Simulation summary

Calculations on the reaction Si-H* + W(NtBu)2(NMe2)2 → Si-NMe2* + WH(NtBu)2(NMe2) (ligand's swap with surface hydrogen) on H-terminated Si(100)-(2×1) with one H per dimer atom (slab area 1.18 nm² per cell) with r2SCAN+rVV10 yield a change in outward dipole moment per cell from the initial surface to the transition state of 0.52 e Å, a Hirshfeld charge at the TS geometry of the Si atom taking part in the reaction of 0.10 e, a Hirshfeld charge at the TS geometry of the H atom taking part in the reaction of -0.10 e, a Hirshfeld charge at the TS geometry of the W atom taking part in the reaction of 0.84 e, a Hirshfeld charge at the TS geometry of the N atom taking part in the reaction of -0.19 e and a net change over the step in the simulation cell's out-of-plane dipole (positive outwards, initial surface to final surface, any gas-phase product removed) of 0.18 e Å.
With r2SCAN-D4/SMD//B3LYP-D4, we obtain for Si-H bond oxidation by Br₂ in water, with the Si(OSiH₃)₃-H cluster representing silicon's native oxide (3 additional explicit water molecules, 1 M etchant, single-step oxidation) (remark: this method missed its lab check) a free energy of the pre-reaction complex with respect to the isolated reactants at 25 °C of 33.8 kJ mol⁻¹, a Gibbs energy of the transition state relative to the separated reactants (Si-O forms, H-Br forms, Si-H breaks and Br-Br breaks, 25 °C) of 56.9 kJ/mol and a G(product complex) − G(separated reactants) at 25 °C of -236.5 kJ mol⁻¹.
With rev-vdW-DF2, we obtain for inward diffusion of O at the Si/Ti-terminated TiSi(210) surface (axes b < c < a, the most weakly bound atom of an adsorbed layer of 5.1 O atoms/nm² (5 per cell), with the others left on the surface, from its most stable site up to 2.15 Å deep to that 2.15 to 4.3 Å deep) (remark: not checked against measurements; not the effective barrier, as the route passes a lower minimum that would trap the atom) an ETS − EIS without zero-point energy of 1.44 eV.
Calculations on SiH₃SiH₂SiH₂ adsorbed on the Ni/Si-terminated (111) surface of NiSi precovered with Ni at 7.8 nm⁻² (cell cross-section 1.16 nm^2) with r2SCAN+rVV10//rev-vdW-DF2 (remark: the same calculation in rev-vdW-DF2 missed its lab check on clean surfaces; an adsorbate has partly split; an adsorbed state may be short-lived) yield an energy of formation from SiH₄(g) and H₂(g) of -4.62 eV and a shift in adsorption energy vs. the clean surface (positive if weaker) of -3.46 eV.
Calculations on an O atom (neighbours Ga at 1.90 Å (which has 4 O), In at 2.28 Å (5 O), In at 2.34 Å (6 O), In at 2.35 Å (5 O); 2.48 Å from the defect) at an O vacancy (charge 0; the missing O was bonded to 4 In; nearest metals In at 1.7 Å, In at 2.1 Å, In at 2.1 Å, In at 2.3 Å and Ga at 3.3 Å) in amorphous In-Ga-Zn-O (In:Ga:Zn = 3:2:1) (1 eV smearing, energy calibration from the experimental ZnO peak position) with LAK with a full core hole on r2SCAN geometries (remark: not checked against measurements; a learned potential made the glass) yield a σ_peak (O K-edge absorption, 1st of 2 peaks) of 0.87 Mb and an oxygen K-edge photoabsorption cross section at peak 2 of 2 of 1.05 Mb.
Calculations on Cl at the Σ3 [1-10] symmetric tilt grain boundary with (111) boundary plane in bcc W (solute in interstitial positions, 1.44 per nm² of boundary area) with r2SCAN meta-GGA yield a closest Cl-W approach of 2.28 Å, a QTAIM (Bader) atomic charge of the Cl solute of -1.01 e and a normal expansion relative to the clean grain boundary of 0.13 Å.
Calculations on the first reaction intermediate formed when the HF₂⁻ ion cleaves the Ga-N bond of Ga(OH)F(H₂O)-NHGa(OH)₂(H₂O) (a model cluster for GaN) in aqueous solution (3 further explicit waters, etchant at 1 mol/L, a path on which the metal first binds the new group; at this point: with the bond whole and a new group other than water on the metal) with ωB97M-V/SMD//B3LYP-D4 yield a Wiberg bond index of the Ga–N bond to the leaving group of 0.48, an IAO charge on the central Ga atom of 1.33 e and a charge of the departing N atom in the intrinsic atomic orbital basis of -0.95 e.
Calculations on aluminum solute at the Σ7 CSL symmetric tilt boundary (321)[-111] in fcc iridium (on the most open Ir site of the GB, 1 solute/0.83 nm²) with r2SCAN meta-GGA (remark: this method missed its lab check) yield a solute binding energy relative to a substitutional site in bulk Ir, negative if bound of -0.08 eV.
With r2SCAN meta-GGA, we obtain for interstitial Ge in amorphous NbN (starting positions at the largest voids, after relaxation, mean over sites) (remark: a learned potential made the glass) an atoms-in-molecules (AIM) charge on Ge at the saddle of the easiest diffusion jump of 0.01 e, a VB(Ge) at the TS of the lowest-Ea hop of 16.8 Å^3, an atomic magnetic moment of Ge at the saddle of the minimum-barrier hop of 0 μ_B and a shortest interatomic distance to Ge at the saddle point of the minimum-barrier jump of 2.01 Å.
Calculations on the reaction Ni(dmap)2* → Ni(dmap)* + dmap* on Al/Ni-terminated NiAl(110) precovered with 1.8 CH3CH(CH2)CH3 per nm² (1.64 nm² cell, dmap: 1-dimethylamino-2-propoxide) with optB88-vdW//rev-vdW-DF2 (remark: the same calculation in rev-vdW-DF2 missed its lab check on clean surfaces' barriers; the path may rise further; only an estimate, as no saddle converged; DFT didn't follow the whole path) yield an energy barrier for the surface reaction from the adsorbed initial state of 0.33 eV.
Calculations on substitutional nitrogen on the oxygen site next to substitutional silicon on the yttrium site (N(O)–Si(Y)) in cubic Y₂O₃ (charge +2, on the Y site with 6 O at 2.25 to 2.33 Å, atom: Si with 3 O at 1.67 to 1.68 Å and 1 N at 1.74 Å, part of the defect) with r2SCAN ΔSCF (remark: such values missed their lab check; the frozen core may make Si's shifts 10 to 20% too large) yield a Si 2p XPS chemical shift vs. Si on the Y site (q = +1) of -0.12 eV, a Si 2p BE shift due to initial-state effects, relative to the Si-on-Y defect at q = +1 of -0.02 eV and a Si 2p XPS shift due to final-state effects (referenced to silicon substituting for yttrium in the +1 charge state) of -0.10 eV.
Calculations on one impact of a neutral 25 eV Ar atom on low-quartz SiO₂(0001) with 2.8 HCl per nm² in addition to 9.7 geminal silanols per nm² (incident along the normal, on a line that passes 1.88 Å from Cl 2.1 Å above the top and 0.48 Å from H 0.6 Å above the top, slab at 0 K, depths below the host's highest atom, negative above it) with r2SCAN molecular dynamics (remark: one trajectory, not a mean) yield a projectile depth in the 1.2 fs snapshot of -5.31 Å, a projectile depth in the 7.1 fs snapshot of -4.66 Å, a projectile depth in the 13 fs snapshot of -4.01 Å, a projectile depth in the 19 fs snapshot of -3.37 Å, a projectile depth in the 25.1 fs snapshot of -2.75 Å and a projectile depth in the 31.5 fs snapshot of -2.13 Å.
Calculations on the BF₂-OSi(OH)₃ + H₃O⁺ acid hydrolysis reaction in water (B-O cleavage, borosilicate glass cluster model) (associative pathway, 3 additional explicit waters, etchant concentration 1 mol/L) with LC-ωPBE-D3(BJ)/SMD//B3LYP-D4 (remark: this method missed its lab check) yield a G(product complex) − G(separated reactants) at 25 °C of 8.1 kJ mol⁻¹.
With r2SCAN meta-GGA, we obtain for a Zn atom (bonded to 4 O; 3.85 Å from the defect) at interstitial H (charge -1; as a hydroxyl; nearest metals Zn at 2.5 Å, Zn at 2.5 Å, Zn at 2.5 Å, Zn at 2.8 Å and Ga at 3.2 Å) in amorphous In-Ga-Zn oxide (In:Ga:Zn = 1:1:4) (remark: such values missed their lab check; a learned potential made the glass; it may ionize in a larger cell; metals trap two of the electrons, and in HSE06 such forms are almost never as stable as charge +1) a zinc-67 quadrupolar coupling C_Q of 20.8 MHz and a quadrupole asymmetry parameter η of 0.68.
Calculations on substitutional hafnium on the germanium site next to a germanium vacancy defect (Hf(Ge)–Vac(Ge)) in α-quartz GeO₂ (space group P3₁21) (charge 0, atom: O with 1 Ge at 1.72 Å and 1 Hf at 2.01 Å, 2.0 Å from the defect) with r2SCAN meta-GGA yield an O Bader charge q (ground state) of -1.27 e and a change in O Bader charge relative to the perfect crystal of -0.01 e.
Calculations on gaseous MnH(CO)2 (name: dicarbonylhydridomanganese) with G0W0@ωB97X-D3(BJ)//ωB97X-D3(BJ) (remark: not checked against measurements; a ground state's spin is unsure) yield a binding energy of the occupied level numbered 7 from the HOMO, degenerate sets counted once of 11.2 eV, a binding energy of the occupied level numbered 8 from the HOMO, degenerate sets counted once of 15.0 eV, a binding energy of the occupied level numbered 9 from the HOMO, degenerate sets counted once of 15.4 eV, a binding energy of the occupied level numbered 10 from the HOMO, degenerate sets counted once of 16.2 eV, a binding energy of the occupied level numbered 11 from the HOMO, degenerate sets counted once of 16.2 eV and a binding energy of the occupied level numbered 12 from the HOMO, degenerate sets counted once of 16.6 eV.
With HSE06 ΔSCF, we obtain for a Ge atom (bonded to 3 Si at 2.38 to 2.48 Å; 2.2 Å from the defect's centre; 3.2 Å into the Si0.75Ge0.25 from the Si0.75Ge0.25/SiO2 interface at the channel's upper face) at a Si vacancy (charge -1; spin moment 1 μB; 1.7 Å into the Si0.75Ge0.25 from the Si0.75Ge0.25/SiO2 interface at the channel's upper face) in a stack of HfO₂/SiO₂/strained-Si₀.₇₅Ge₀.₂₅(001) stack (Si in-plane lattice parameter) (remark: atoms' shifts narrowly missed their lab check; one small model of the interface; the alloy is an ordered stand-in; the mean of any spin-split line; atoms move off their sites) a Ge 2p binding energy minus its average over interior sites of the Si₀.₇₅Ge₀.₂₅ without the defect of -0.95 eV.
Calculations on the reaction Ru(Me-amd)2(CO)2* + O* → Ru(Me-amd)(CO)2* + CH3NC(CH3)(O)NCH3* on Ru(0001) (Me-amd: N,N'-dimethylacetamidinate) with harmonic transition-state theory on r2SCAN+rVV10//rev-vdW-DF2 (remark: the same calculation in rev-vdW-DF2 missed its lab check on barriers; a ligand is bound by another atom than usual; the saddle is only one stage's, and another may be higher; the barrier may be far too high, as the path may not begin at the reactant's lowest pose; DFT didn't follow the whole path) yield a log10 of the reverse rate constant in s⁻¹ at 300 °C, per site at unit coverages of -2.3.
Calculations on F trapped at a vacancy of B in TaB2 (space group P6/mmm) (F next to 1 B) with r2SCAN meta-GGA (remark: the real crystal is probably full of vacancies, unlike this ideal one) yield a d_min(F-B) of 1.48 Å and an off-centre distance of fluorine from the closest ideal boron site (vacated) of 0.94 Å.
Calculations on SiF₃(CH₂CH₃) + HF → CH₃(CH₃) + SiF₄ (in water) (1 mol dm⁻³ in pure water, undissociated forms, no explicit solvent) with PBE0-D3(BJ)/SMD//B3LYP-D4 (remark: checked against only a few measurements; the continuum hydrates HF too weakly) yield a Gibbs free energy of reaction at 25 °C of -95.3 kJ mol⁻¹.
Calculations on C trapped at a vacancy of Ru in RuTi (space group Pm-3m) (C next to 1 Ru and 4 Ti) with r2SCAN+rVV10 on rescaled r2SCAN geometries (remark: not checked against measurements) yield a ZPE-uncorrected E_bind(C_i–vacancy) with attraction taken as positive of 1.06 eV and an Eb(C–vacancy) for interstitial C (positive = bound, incl. r²SCAN ZPE) of 1.06 eV.
With optB86b-vdW on r2SCAN geometries, we obtain for substitutional gallium on the nitrogen site (Ga(N)) in Nb₂N (space group P-31m) (lowest of the nonequivalent sites, elemental-reference or zero-vacancy-energy bounds for the rich limits, equilibrium with other compounds disregarded) (remark: not checked against measurements) a solution energy of Ga under Nb-rich conditions, relative to bulk Ga of 2.93 eV and a solution energy of Ga under N-rich conditions, relative to bulk Ga of 6.08 eV.
Calculations on an O atom (bonded to 2 In and 2 Zn; 3.38 Å from the defect) at an O vacancy (charge +2; the missing O was bonded to 4 Zn; nearest metals Zn at 2.0 Å, Zn at 2.1 Å, Zn at 2.3 Å, Zn at 2.5 Å and Zn at 3.5 Å) in a-In-Zn-O (cation ratio In:Zn = 1:2) with LAK on r2SCAN geometries (remark: such values missed their lab check; a learned potential made the glass; includes a lasting rearrangement of the glass) yield a NQCC C_Q for ¹⁷O of -1.90 MHz.
Calculations on substitutional cadmium on the gallium site next to substitutional indium on the gallium site (Cd(Ga)–In(Ga)) in wurtzite GaN (space group P6₃mc) (charge 0, spin 1/2, about Cs symmetry, nucleus: Ga with 4 N at 1.94 to 1.95 Å, 4.36 Å from the atom with the most spin, mean of 2 alike) with HSE06 hybrid DFT yield a ⁶⁹Ga quadrupolar coupling constant CQ of 2.50 MHz, a η of 0.79, a Voronoi spin population of the atom of 0.000 electrons, an atomic s spin population ρs (PAW sphere) of -0.001 electrons and a d-projected spin magnetization within the atom's PAW sphere of 0.001 electrons.
Calculations on substitutional nitrogen on the oxygen site next to substitutional titanium on the hafnium site (N(O)–Ti(Hf)) in ZrHfO₄ (space group Pc) (ordered alloy, ground-state structure in each charge state) with r2SCAN meta-GGA (remark: not checked against measurements) yield an Ω_rel for q = +1 with EF at the valence-band maximum of -0.8 Å^3, a defect relaxation volume in charge state +1 at EF = E_CBM of 1.3 Å^3, a biaxial strain coefficient of the formation energy ((001) plane, tensile strain positive) in charge state +1, Fermi energy at the valence-band maximum of 54 meV/% and a dE^f/dε under [100] uniaxial tension, charge state +1, EF = EV of 47 meV/%.
Calculations on rock-salt MgO with 4 Sc for Mg and 2 Mg vacancies in 16 formula units (lowest arrangement found, stress-free, space group C2/m, pseudocubic axes a ≤ b ≤ c) with DFT-LDA (remark: the same calculation in PBEsol on the r2SCAN+rVV10 structure missed its lab check) yield an a-axis high-frequency permittivity ε∞ of 3.64, an ε^∞_bb of 3.64 and an ε∞ (E ∥ c) of 3.66.
With DD-RSH-CAM, we obtain for substitutional cadmium on the aluminum site (Cd(Al)) in Al₃InAs₄ (space group P-43m) (chemically ordered alloy) (remark: this charge state isn't settled) a nearest-neighbour Cd–As distance, charge state +1 of 2.64 Å and a Cd displacement from the ideal lattice site, charge state +1 of 0.02 Å.
With rev-vdW-DF2, we obtain for an ordered monolayer of the thiol C8H18S (R-SH → RS* + ½ H2, R = octyl) on bare Ni(111) (4.81 molecules per nm², 1 per cell) a no. of gauche bonds in tails of 0 per cell, an average number of bonds to the surface of 3 per molecule and a mean d(S_mol–Ni_surf) of 2.21 Å.
Calculations on the triply charged cation [Rh(NH₃)₄(H₂O)₂]³⁺ in water (six-coordinate octahedral, total spin 0) with ωB97M-V/SMD//B3LYP-D4 with 12 explicit outer waters yield a net intrinsic atomic orbital charge of the outer-sphere water molecules of 0.55 e.
Calculations on substitutional barium on the lanthanum site (Ba(La)) in A-type La₂O₃ with r2SCAN with HSE06 band edges (remark: a further charge may be stable; this method missed its lab check) yield a most positive stable charge of 1 e and a minimum stable charge q_min of -1 e.
Calculations on substitutional magnesium on the hafnium site next to substitutional yttrium on the hafnium site (Mg(Hf)–Y(Hf)) in m-HfO₂ (charge 0, spin 1/2, about C1 symmetry, nucleus: O with 3 Hf at 2.06 to 2.12 Å, 2.56 Å from the atom with the most spin) with r2SCAN on HSE06 geometries yield a quadrupolar coupling constant χ of oxygen-17 of -0.86 MHz and a Voronoi spin population of the atom of 0.062 electrons.
Calculations on a suspended (110)-oriented film, 1.21 nm in thickness, of Rh (space group Fm-3m) (9 atomic layers thick, top surface covered by an ordered nitrogen overlayer at 9.8 atoms nm⁻², T = 300 K, current ∥ [1-10]) with RPBE on rescaled r2SCAN geometries (remark: not checked against measurements; functionals differ widely on its moments) yield a ballistic-limit G/W (chemical potential shift Δμ = -0.2 eV) of 24.5 G₀/nm, a ballistic-limit G/W (chemical potential shift Δμ = -0.1 eV) of 24.5 G₀/nm, a ballistic-limit G/W (chemical potential shift Δμ = +0.1 eV) of 21.9 G₀/nm and a ballistic-limit G/W (chemical potential shift Δμ = +0.2 eV) of 22.5 G₀/nm.